When the gas-phase reaction MoH2Cp2 + Si(NH2)3 → MoHCp2 + SiH(NH2)3 (second reactant: a molecular model of a K centre, which is a threefold Si with an unpaired electron; surface modeled: silicon nitride) is calculated with ωB97M-V//ωB97X-D3(BJ) (remark: not checked against measurements), the enthalpy of activation at 298 K (doublet pathway, from separated reactants) is -62.0 kJ/mol.
We ran harmonic transition-state theory on r²SCAN+rVV10//rev-vdW-DF2 on the surface reaction SiH3N(CH3)2* → SiH2N(CH3)2* + H* on the Si-terminated IrSi(011) surface (axes b < a < c) (remark: the same calculation in rev-vdW-DF2 missed its lab check on barriers; a pose with a barely broken bond is lower; it probably has a faster way to split; the saddle is mainly another motion than the bond's breaking) and found that its log10 k_fwd (s⁻¹) at 200 °C is 11.4, its log10 k_fwd (s⁻¹) at 300 °C is 11.5 and its log10 k_fwd (s⁻¹) at 400 °C is 11.6.
When the Mg interstitial (Mg_i) in orthorhombic Si2CN4 (silicon carbodiimide nitride) (Aea2) (with chemical potentials relative to the elements of -3.01 eV for Mg) is calculated with r²SCAN with HSE06 band edges (remark: a lower state may be missing; the host itself is unstable; the chemical potentials are unsure; not checked against measurements), the energy of formation for net charge +2 with the electron chemical potential at the VBM is -1.98 eV, the energy of formation for net charge +1 with the electron chemical potential at the VBM is 1.06 eV and the formation energy with the Fermi level at midgap is 3.80 eV.
We ran detailed balance with unit sticking on r²SCAN+rVV10//rev-vdW-DF2 on Ti(C6H6)2 adsorbed on Si-terminated TiSi2(111) (Strukturbericht C54) (remark: the same calculation in rev-vdW-DF2 missed its lab check on binding energies) and found that its log10 of the desorption rate constant in s⁻¹ at 200 °C is 6.0, its log10 of the desorption rate constant in s⁻¹ at 300 °C is 7.9 and its log10 of the desorption rate constant in s⁻¹ at 400 °C is 9.2.
We ran optB88-vdW//r²SCAN+rVV10 on the reaction Mo(CO)6 → Mo(CO)5* + CO* at a full inhibitor layer of benzaldehyde (bound by benzaldehyde → C7H5O* + ½ H2; 2.0 per nm²), less one molecule per cell, on bare W(110) slab (1.48 nm² cell) (remark: not checked against measurements; from a constrained structure, not a true saddle) and found that its apparent activation energy relative to the separated reactants is -4.42 eV, its energy barrier with respect to the adsorbed state is 0.02 eV and its inhibitor-induced shift in transition-state energy (inhibited minus uninhibited surface, each at its best site) is 0.08 eV.
We ran optB88-vdW//rev-vdW-DF2 on the reaction cyclo[CH2CH2CHCHCH]* → CpH* + H* on Si-terminated CoSi2(111) (remark: the same calculation in rev-vdW-DF2 missed its lab check) and found that its intrinsic activation energy of the surface step, from the adsorbed reactant is 0.66 eV.
We ran r²SCAN+rVV10 on the band of the Hf-O stretch of OH bonded to Hf (one mode per cell) at the reacting site after the step Hf-O-H* + SiH3(NiPr2) → Hf-O-SiH3* + HNiPr2 (earlier: HfCl4 binds at O-H and loses Cl as HCl, then H2O replaces the grafted group's Cl with OH, releasing HCl (three times)) on hydroxylated α-cristobalite SiO2(101) (single silanols, 4.9 OH/nm²) (1.6 nm² cell) (remark: the product may have lower forms) and found that its mean length of the bonds involved in the stretch is 2.023 angstrom and its Cartesian spring constant between the bonded atoms along the internuclear axis is 14.6 eV/Å².
We ran RPBE on r²SCAN+rVV10 geometries on one Pb atom on suspended graphene containing a single C vacancy (remark: not checked against measurements) and found that its permeation barrier across the sheet, referenced to the landing site is 6.17 eV.